crystal; symmetry; case; theory; remark; result; expt.
Mg3Cd3S2Se4; #8; -; GGA-PBEsol; -; "computed width of the largest electronic gap close to EF 1.545 eV; computed E_LUMO − E_HOMO 1.545 eV"; -
ordered Cd0.5Zn0.5SnO2; #6; N(O) (next to 1 Cd and 3 Sn), sublattice concentration 1/16; HSE06+D3(BJ); doubtful: a missing or small moment may come from starting with too little spin, or none; "computed width of the largest electronic gap close to EF 0.446 eV; computed E_LUMO − E_HOMO 0.000 eV"; -
Ca2Ga2O5; #46; Zn(Ga) (6-fold site), sublattice concentration 1/8; r²SCAN; doubtful: the moment doesn't fit the electron count, so bands are partly filled on this k-mesh; "computed width of the largest electronic gap close to EF 2.716 eV; computed E_LUMO − E_HOMO 0.000 eV"; -
TiV3O8; #6; -; DFT-LDA; -; "computed width of the largest electronic gap close to EF 1.967 eV; computed E_LUMO − E_HOMO 0.000 eV"; -
CaOBr; -; sheet; r²SCAN; -; "computed width of the largest electronic gap close to EF 3.431 eV; computed E_LUMO − E_HOMO 3.431 eV"; -
BeP2; C2/c; Sb substituting for P (site 2 of 5), 6.25% Sb; GGA-PBEsol; -; "computed width of the largest electronic gap close to EF 0.588 eV; computed E_LUMO − E_HOMO 0.588 eV"; -
karrooite (magnesium dititanate); #63; vanadium dopant on a Mg site, sublattice concentration 1/6; HISS; doubtful: the moment doesn't fit the electron count, so bands are partly filled on this k-mesh; "computed width of the largest electronic gap close to EF 3.733 eV; computed E_LUMO − E_HOMO 0.000 eV; net μ_spin per cell 2 μB; largest atomic spin magnetic moment 1.637 μB"; undoped MgTi2O5 (pseudobrookite, Cmcm): band gap 3.4 eV
WMo2Te6; P-6m2; neutral Te vacancy (site 1 of 3), 36-atom cell; r²SCAN+rVV10; -; "computed width of the largest electronic gap close to EF 0.248 eV; computed E_LUMO − E_HOMO 0.248 eV"; -
Ba2Nb2O7; #12; Sr(Ba), sublattice concentration 1/6; MS-PBEl; -; "computed width of the largest electronic gap close to EF 4.750 eV; computed E_LUMO − E_HOMO 4.750 eV"; -
In6Ga2PtO8; #225; Pb(In), sublattice concentration 1/12; HSE; -; "computed width of the largest electronic gap close to EF 0.889 eV; computed E_LUMO − E_HOMO 0.000 eV"; -
NaScPb2O6; #146; -; DFT-LDA; -; "computed width of the largest electronic gap close to EF 1.049 eV; computed E_LUMO − E_HOMO 1.049 eV"; -
wurtzite-stannite copper zinc tin sulphide; -; Ga(Zn), sublattice concentration 1/4; rev-vdW-DF2; -; "computed width of the largest electronic gap close to EF 0.399 eV; computed E_LUMO − E_HOMO 0.000 eV"; -